cubic Laves phase HfW₂, vanadium incorporated on the tungsten sublattice, sublattice concentration 1/16 by PBE → electronic density of states near the Fermi level (within about 0.4 eV) 0.498 states/eV per atom
AlBNSb (P-6m2) by r2SCAN (remark: doubtful) → electronic density of states near the Fermi level (within about 0.4 eV) 0.073 states/eV per atom
rhombohedral Co6 Ni3 Ta1 V2 (R3̄m) by r2SCAN (remark: doubtful) → electronic density of states near the Fermi level (within about 0.4 eV) 0.589 states/eV per atom, spin polarisation of the electronic states near the Fermi level -48.67 %, max. atomic spin moment ms 1.126 μ_B, excess enthalpy over a mechanical mixture of R3̄m VCo₂Ni and R3̄m TaCo₂Ni 13.85 meV per atom
hcp Ir (P6₃/mmc) by PBE → electronic density of states near the Fermi level (within about 0.4 eV) 1.261 states/eV per atom
PdNiGe2 (Pmn21), (100) surface, 7.1 Å film by PBEsol → electronic density of states near the Fermi level (within about 0.4 eV) 0.495 states/eV per atom
tetragonal Co1 Si4 W1 (P4/mmm) by PBEsol → electronic density of states near the Fermi level (within about 0.4 eV) 0.293 states/eV per atom
monoclinic C1 N1 Nb2 (Pm), tungsten incorporated on the niobium sublattice (W(Nb)) (site 5 of 8), sublattice concentration 1/16 by r2SCAN (remark: doubtful: the cells may differ in a second way, such as a distortion that only some of them made, so their differences needn't come from the stated change) → electronic density of states near the Fermi level (within about 0.4 eV) 0.340 states/eV per atom
orthorhombic CrB, phosphorus incorporated on the boron sublattice (P(B)), sublattice concentration 1/12 by PBE → electronic density of states near the Fermi level (within about 0.4 eV) 0.681 states/eV per atom